Ba$_4$Te$_3$Se (space group No. 229); r2SCAN meta-GGA (remark: doubtful: the cell and its end members may not have kept one structure); excess enthalpy over a mechanical mixture of Pm$\bar{3}$m BaTe and Pm$\bar{3}$m BaSe: 24.79 meV/atom